Measurements on SeZn (F-43m) find a formation enthalpy of -38 kcal/mol (298 K). MACE-MPA-0 (machine-learned potential) predicts that SeZn [No. 194] (remark: doubtful: it includes the strain energy of another functional's geometry) has an energy of formation of -0.40 eV/atom.

MACE-MPA-0 (machine-learned potential) gives O$_4$Pb$_2$V [No. 139] (remark: without LO-TO splitting) a top optical phonon of 454 cm-1.

MACE-MPA-0 (machine-learned potential) predicts that Sc2HfPd [P4/mmm] has an elastic constant C44 of 46.46 GPa, a Poisson's ratio (Hill average) of 0.328, a longitudinal speed of sound in a polycrystal of 4.210 km/s, a transverse speed of sound in a polycrystal of 2.132 km/s and an elastic Debye temperature of 260.3 K.

LDA gives RhCuF6 [Cm] a net moment of 0.19 μB/atom.